{"formula": "rhombohedral InGa4P5", "sg": "R3m", "xc": "PBEsol", "lattice constant a [Å]": 3.903, "lattice constant c [Å]": 47.97, "density [g/cm³]": 4.318, "mean distance to the nearest neighbour [Å]": 2.367, "shortest distance between two atoms [Å]": 2.341}
{"formula": "trigonal RbMgCrBr6(11-20) surface", "sg": "P312", "case": "6.6 Å slab", "xc": "HISS", "computed band gap [eV]": 2.86}
{"formula": "cubic ZrNbCo4", "sg": "F-43m", "case": "neutral zirconium on the cobalt site (Zr_Co), 24-atom host supercell", "xc": "PBEsol", "density of states within about 0.4 eV of the Fermi level [states/eV per atom]": 1.286, "net spin moment of the cell [μB]": 0.000, "largest spin moment on one atom [μB]": 0.000}
{"formula": "orthorhombic BaCuGa2", "sg": "Cmcm", "xc": "r²SCAN+D3(BJ)-ATM", "volume [Å³ per atom]": 22.5}
{"formula": "Sc4AgCu", "sg": "P4/mmm", "case": "Pt substituting for Cu, 1 in 4", "xc": "HSEsol", "density of states within about 0.4 eV of the Fermi level [states/eV per atom]": 0.702, "spin polarisation near the Fermi level [%]": 6.98, "net spin moment of the cell [μB]": 10.73, "largest spin moment on one atom [μB]": 0.490}
{"formula": "tetragonal Ca2Pd4AlGe3", "sg": "P-4m2", "case": "neutral palladium self-interstitial (Pd_i), 30-atom host supercell", "xc": "r2SCAN", "largest shift of a host atom [Å]": 0.440}
{"formula": "orthorhombic CuInS2", "sg": "Pnma", "xc": "r²SCAN+SOC", "computed band gap [eV]": 0.73, "experimental value": "CuInS2 (phase not stated): band gap 1.45 eV (photocathode material)"}
{"formula": "Sr4MoVO8", "sg": "Cmmm", "case": "neutral Sr interstitial, 28-atom cell", "xc": "r2SCAN", "density of states within about 0.4 eV of the Fermi level [states/eV per atom]": 0.218, "spin polarisation near the Fermi level [%]": 85.65, "net spin moment of the cell [μB]": 7.863, "largest spin moment on one atom [μB]": 1.493}